Simulation summary

CrGaO₈Pt₂ in Cmmm, No. 65 by r2SCAN -> magnetic polarization J 0.11 T, Fermi-level spin polarization 66 %
RuZn₂ in I4₁/amd, No. 141 by r2SCAN -> magnetic polarization J 0.27 T, Fermi-level spin polarization -11 %
CrNi₂ in C2/m, No. 12 by r2SCAN -> magnetic polarization J 0.13 T, Fermi-level spin polarization -24 %
Al₃Sc₄ in P6/mmm, No. 191 by r2SCAN -> magnetic polarization J 0.056 T, Fermi-level spin polarization -12 %
SrCa3Au in Cm by r2SCAN -> magnetic polarization J 0.012 T, Fermi-level spin polarization 9 %
Co₄Pt₅ in I4/mmm, No. 139 by r2SCAN -> magnetic polarization J 0.90 T, Fermi-level spin polarization -39 %
BrClNp₂O₂ in P4mm, No. 99 by r2SCAN+U -> magnetic polarization J 0.79 T
CoRu₂Sc₃Sn₃ in P-62m, No. 189 by r2SCAN -> magnetic polarization J 0.073 T, Fermi-level spin polarization 23 %
Ra3EuNb2O9 in P-3m1 by r2SCAN -> magnetic polarization J 0.35 T, Fermi-level spin polarization 98 %
Cs₂F₆U in P-3m1, No. 164 by r2SCAN+U -> magnetic polarization J 0.12 T
Fr₂GdI₆Na in Fm-3m, No. 225 by r2SCAN+rVV10 -> magnetic polarization J 0.18 T
Au₂BiLa₅ in I4/mcm, No. 140 by r2SCAN -> magnetic polarization J 0.052 T, Fermi-level spin polarization 13 %
Al₄CoRh₅ in P4/mmm, No. 123 by r2SCAN -> magnetic polarization J 0.27 T, Fermi-level spin polarization -60 %
O₇S₃Si₂Yb₄ in I4₁/amd, No. 141 by r2SCAN -> magnetic polarization J 0.20 T, Fermi-level spin polarization -100 %
RaYbAgS3 in C2/m by r2SCAN -> magnetic polarization J 0.074 T, Fermi-level spin polarization -70 %
AuCo₄Nb in F-43m, No. 216 by r2SCAN -> magnetic polarization J 0.90 T, Fermi-level spin polarization -73 %
Hf₂IrTi₃ in P6₃/mmc, No. 194 by r2SCAN -> magnetic polarization J 0.098 T, Fermi-level spin polarization -18 %
BiLa₁₂Si₅ in Immm, No. 71 by r2SCAN -> magnetic polarization J 0.073 T, Fermi-level spin polarization 25 %
Ba₂CeNaSe₄ in P2/m, No. 10 by r2SCAN+rVV10 -> magnetic polarization J 0.046 T
Na4Mn3TaS8 in R-3m by r2SCAN -> magnetic polarization J 0.18 T, Fermi-level spin polarization 37 %
CCrNaO₇P in P2₁, No. 4 by r2SCAN+U -> magnetic polarization J 0.17 T
Cl₉Eu₄ in C2/c, No. 15 by r2SCAN+rVV10 -> magnetic polarization J 0.94 T, Fermi-level spin polarization 100 %
BiN₂U₂ in I4/mmm, No. 139 by r2SCAN -> magnetic polarization J 0.37 T, Fermi-level spin polarization 68 %
Fe₂V₃ in P4/mmm, No. 123 by r2SCAN -> magnetic polarization J 0.24 T, Fermi-level spin polarization 15 %
Rb3GdBr6 in C2 by r2SCAN+rVV10 -> magnetic polarization J 0.19 T
Mg₆ScY₅ in Cmmm, No. 65 by r2SCAN -> magnetic polarization J 0.011 T, Fermi-level spin polarization -3 %
CMn₂Zn in R-3m, No. 166 by r2SCAN -> magnetic polarization J 1.28 T, Fermi-level spin polarization -38 %
MnPd₁₁ in Immm, No. 71 by r2SCAN -> magnetic polarization J 0.53 T, Fermi-level spin polarization -51 %
AsCrFe in F-43m, No. 216 by r2SCAN -> magnetic polarization J 0.26 T, Fermi-level spin polarization 93 %
EuKMo₂O₈ in P-1, No. 2 by r2SCAN -> magnetic polarization J 0.40 T
As₂CrMo in Pmc2₁, No. 26 by r2SCAN -> magnetic polarization J 0.37 T, Fermi-level spin polarization 40 %
AuLa₄Zn in Pnma, No. 62 by r2SCAN -> magnetic polarization J 0.031 T, Fermi-level spin polarization -8 %